First-principles data

1. Al4RuCo3 (P4/mmm, No. 123): r2SCAN+SOC magnetic anisotropy constant 0.17 MJ/m³
2. Ni5Fe4 (Immm, No. 71): r2SCAN+SOC magnetic anisotropy constant 0.72 MJ/m³, magnetic anisotropy energy 0.050 meV per magnetic atom, magnetic anisotropy field 1.0 T, magnetic hardness parameter 0.54, bound on the energy product 608 kJ/m³
3. WMoNi14 (P4/mmm): r2SCAN+SOC magnetic anisotropy constant -0.48 MJ/m³, magnetic anisotropy energy -0.13 meV per magnetic atom
4. KNi2S2 (I4/mmm): r2SCAN+SOC magnetic anisotropy constant 1.04 MJ/m³, magnetic anisotropy energy 0.29 meV per magnetic atom, magnetic anisotropy field 7.3 T, magnetic hardness parameter 3.20, bound on the energy product 25 kJ/m³
5. CoSr3O5 (I4/mcm, No. 140): r2SCAN+SOC magnetic anisotropy constant 0.32 MJ/m³, magnetic anisotropy energy 0.26 meV per magnetic atom
6. Rh5NiV2 (I4/mmm, No. 139): r2SCAN+SOC magnetic anisotropy constant 0.15 MJ/m³, magnetic anisotropy energy 0.095 meV per magnetic atom
7. Rh3Mn2V (Pmmm, No. 47): r2SCAN+SOC magnetic anisotropy constant 0.79 MJ/m³, magnetic anisotropy energy 0.13 meV per magnetic atom
8. V2Ni3Ir4 (C2/m): r2SCAN+SOC magnetic anisotropy constant 0.45 MJ/m³, magnetic anisotropy energy 0.11 meV per magnetic atom
9. CuFeGe (P4/nmm, No. 129): r2SCAN+SOC magnetic anisotropy constant -0.057 MJ/m³, magnetic anisotropy energy -0.014 meV per magnetic atom
10. rhombohedral lanthanum iron oxide (R-3c, No. 167): r2SCAN+SOC magnetic anisotropy constant -0.18 MJ/m³, magnetic anisotropy energy -0.069 meV per magnetic atom
11. Pd9Fe2Sb (P4/mmm, No. 123): r2SCAN+SOC magnetic anisotropy constant -0.24 MJ/m³, magnetic anisotropy energy -0.14 meV per magnetic atom
12. CrNa3H7 (Cm, No. 8): r2SCAN+SOC magnetic anisotropy constant 0.0065 MJ/m³, magnetic anisotropy energy 0.0045 meV per magnetic atom
13. Ga3Fe2Sr (Cmcm, No. 63): r2SCAN+SOC magnetic anisotropy constant 0.046 MJ/m³, magnetic anisotropy energy 0.016 meV per magnetic atom
14. Mo4Mn3 (P6/mmm): r2SCAN+SOC magnetic anisotropy constant 0.20 MJ/m³, magnetic anisotropy energy 0.042 meV per magnetic atom
15. Pd4Co3 (C2/m, No. 12): r2SCAN+SOC magnetic anisotropy constant 0.52 MJ/m³, magnetic anisotropy energy 0.10 meV per magnetic atom, magnetic anisotropy field 1.4 T, magnetic hardness parameter 0.88, bound on the energy product 167 kJ/m³
16. MgFe2(PO4)2(OH)2·8H2O (P-1): r2SCAN+SOC magnetic anisotropy constant 0.044 MJ/m³, magnetic anisotropy energy 0.048 meV per magnetic atom
17. Au2Pd5Ni (Pbam, No. 55): r2SCAN+SOC magnetic anisotropy constant 0.065 MJ/m³, magnetic anisotropy energy 0.049 meV per magnetic atom
18. AlCuMn4C2 (P-6m2, No. 187): r2SCAN+SOC magnetic anisotropy constant 0.037 MJ/m³, magnetic anisotropy energy 0.0052 meV per magnetic atom
19. CrCaO3 (C2/c, No. 15): r2SCAN+SOC magnetic anisotropy constant 0.25 MJ/m³, magnetic anisotropy energy 0.083 meV per magnetic atom
20. Mn4NbHf (F-43m, No. 216): r2SCAN+SOC magnetic anisotropy constant 1.13 MJ/m³, magnetic anisotropy energy 0.16 meV per magnetic atom
21. Ir2Mn (Pnma, No. 62): r2SCAN+SOC magnetic anisotropy constant 10.4 MJ/m³, magnetic anisotropy energy 2.7 meV per magnetic atom
22. InZnCo2 (Pmmm, No. 47): r2SCAN+SOC magnetic anisotropy constant 0.035 MJ/m³, magnetic anisotropy energy 0.0062 meV per magnetic atom
23. Co5Ni4Pt4 (I4/m): r2SCAN+SOC magnetic anisotropy constant 1.95 MJ/m³, magnetic anisotropy energy 0.22 meV per magnetic atom, magnetic anisotropy field 4.7 T, magnetic hardness parameter 1.50, bound on the energy product 216 kJ/m³
24. Hf3Fe8Sn (R3m): r2SCAN+SOC magnetic anisotropy constant -0.18 MJ/m³, magnetic anisotropy energy -0.024 meV per magnetic atom